Calculated properties

Mg3InGaSn3Sb8 in P-4, (113) surface; r2SCAN meta-GGA (remark: may be polar); surface energy 0.6 J/m²
Cd2(CN2)F2 in P-3m1, no. 164; HSE06 hybrid DFT; volume 13 Å³ per atom
LiTiIrSi in F-43m, no. 216, temperature: 300; Boltzmann equation in r2SCAN; mean lattice thermal conductivity at 300 K by the Boltzmann equation in r2SCAN 20.37 W/(m K); lattice thermal conductivity in its worst direction at 300 K by the Boltzmann equation in r2SCAN 20.37 W/(m K); ratio of the best direction's lattice thermal conductivity to the worst's at 300 K by the Boltzmann equation in r2SCAN 1.00; mean width of the phonons, as a share of their frequency, at 300 K by the Boltzmann equation in r2SCAN 0.50 %; share of the lattice thermal conductivity that is tunnelling between modes at 300 K by the Boltzmann equation in r2SCAN 1.00 %
ZnSc8Hf4Zr2N15 in I4/m, no. 87; r2SCAN meta-GGA; shear modulus 168 GPa; Young's modulus 408 GPa